diamond-cubic Ge in Fd-3m, substitutional Cd dopant, at the measured lattice, charge 0, spin 1, about C3v symmetry, nucleus: Ge with 3 Ge at 2.43 Å and 1 Cd at 2.51 Å, 4.17 Å from the atom with the most spin / r2SCAN on HSE06 geometries (remark: probably depends on the cell's size; sensitive to the k-mesh; rough, as it's sensitive to the k-mesh; the isotropic part lacks core polarization) / isotropic ⁷³Ge hyperfine coupling a 2.53 MHz / axial ⁷³Ge hyperfine coupling b (A∥ = a + 2b) 0.19 MHz
rutile GeO2 in P42/mnm, F on O's site next to N on O's site, charge +1, spin 1/2, about C2v symmetry, nucleus: Ge with 4 O at 1.81 to 1.89 Å, 1 N at 1.89 Å and 1 F at 2.07 Å, 1.89 Å from the atom with the most spin, mean of 2 alike / HSE (remark: the isotropic part lacks core polarization) / isotropic ⁷³Ge hyperfine coupling a 22.8 MHz / axial ⁷³Ge hyperfine coupling b (A∥ = a + 2b) 0.49 MHz
zinc-blende Si0.5Ge0.5, Si-site Pd, an ordered alloy, charge +1, spin 1/2, about C3v symmetry, nucleus: Ge with 4 Si at 2.40 Å, 3.86 Å from the atom with the most spin, mean of 3 alike / HSE (remark: sensitive to the k-mesh; the isotropic part lacks core polarization) / isotropic ⁷³Ge hyperfine coupling a -8.28 MHz / axial ⁷³Ge hyperfine coupling b (A∥ = a + 2b) -1.94 MHz
w-AlN, Al-site Ge complexed with Al-site Ti, charge +1, spin 1/2, about Cs symmetry, nucleus: Ge with 4 N at 1.86 to 1.89 Å, part of the defect, 3.24 Å from the atom with the most spin / PBEsol on HSE06 geometries (remark: the isotropic part lacks core polarization) / isotropic ⁷³Ge hyperfine coupling a -41.3 MHz / axial ⁷³Ge hyperfine coupling b (A∥ = a + 2b) -0.94 MHz
sapphire (Al2O3), O-site Cl complexed with Al-site Ge, charge +1, spin 1/2, about C1 symmetry, nucleus: Ge with 5 O at 1.83 to 2.21 Å and 1 Cl at 2.38 Å, part of the defect and with the most spin / HSE (remark: this charge is never the stable one; the isotropic part lacks core polarization) / isotropic ⁷³Ge hyperfine coupling a -1516 MHz / axial ⁷³Ge hyperfine coupling b (A∥ = a + 2b) -2.10 MHz